Computed values

Q: What does band-to-band tunnelling in the simulated diode, from HSE06-matched PBE bands give for a 1.15-micrometre layer of Al$_{3}$InAs$_{4}$ containing 1 × 10¹⁵ dopant atoms per cubic centimetre (remark: an upper limit)?
A: The log10 tunneling leakage at breakdown is -20 A/cm².

Task: estimate the r2SCAN+rVV10 result for L12 Pd$_{3}$Ti (No. 221).
Answer: calculated density 10.45 g/cm^3, ΔE vs. competing phases 9 meV atom⁻¹, cohesive energy 5.22 eV atom⁻¹ and density of states at the Fermi level 0.29 per eV per atom

Q: What does PET-OMat corrected by r2SCAN+rVV10, by classical dynamics give for DyNaCl$_{4}$ (No. 13) (element: Na, temperature: 600, vacancies: 2)?
A: The activation energy for Na diffusion with 2% Na vacancies from MD with a DFT-corrected potential is 0.33 eV.

Task: estimate the DFT-HSE06 result for In$_{2}$Ba$_{3}$O$_{5}$Se (No. 123).
Answer: calculated direct gap E$_{g}$^dir 1.47 eV